Compound  System  Method  Nearest-neighbor H-Rh distance (shortest) [Å]  Bader charge of the H solute [e]  GB expansion along the plane normal, referenced to the clean GB [Å]
H-decorated Σ11 (113)[1-10] STGB of FCC Rh  interstitial solute, areal density 2.78 nm⁻²  DFT-r2SCAN  1.88  -0.09  0.04